| compound | symmetry | system | method | remark | result |
|---|---|---|---|---|---|
| SiC | P63mc | Se on Si's site at the quadruple Shockley stacking fault (4,4) on (0001), 4H polytype, Zhdanov numbers counted towards the Si face, charge 0, relative to its cubic site in the bulk | r2SCAN (VASP) | not checked against measurements; a lower structure may be missing | site energy at 0.9 Å from the fault center toward the anion face (hexagonal stacking) 0.211 eV; site energy at 1.6 Å from the fault center toward the cation face (cubic stacking) -0.036 eV; E_site (cubic stacking, 3.5 Å from the fault midplane toward the anion face) 0.073 eV; site energy at 4.1 Å from the fault center toward the cation face (cubic stacking) 0.106 eV; segregation energy in a hexagonally stacked layer 14.2 Å from the fault centre towards the cation face 0.284 eV |
| Ru | P63/mmc, #194 | Sn impurity on the (0001) surface, (01-19) vicinal surface, no reconstruction, A/B step alternation, avg. terrace width 10.5 Å, B step (close-packed edge, triangular microfacet), 1 Sn per 8.1 Å of step length, E = 0 for Sn on a top-layer Ru site at mid-terrace | DFT-PBEsol | not checked against measurements | site energy of the solute embedded in the step edge in place of one ruthenium atom -0.37 eV; site energy of the solute embedded in the lower terrace in place of a top-layer ruthenium atom at the step foot 1.61 eV; E_site (solute adatom attached to the step, μ_Ru = E_bulk per atom) 0.00 eV; E_site (solute adatom on the terrace, μ_Ru = E_bulk per atom) 0.76 eV |
| GaSb | F-43m, #216 | Be_Ga at the (110) APB, -1 charge state, referenced to the corresponding site in the bulk | HSE06 on r2SCAN geometries (VASP) | not checked against measurements | E_seg (1.0 Å from the fault midplane, coordinated by 1 Ga + 3 Sb) 0.199 eV; site energy at 3.3 Å from the fault center with 4 Sb neighbors -0.014 eV |
| Si | Fd-3m, #227 | lead on a silicon site at a coherent twin boundary (CTB) on (111), 0 charge state, referenced to the corresponding site in the bulk | PBEsol on rescaled r2SCAN geometries (VASP) | not checked against measurements | E_site at d = 1.2 Å from the fault center (hexagonal layer) -0.070 eV; segregation energy in a cubic-stacked layer 2.0 Å from the fault centre -0.013 eV |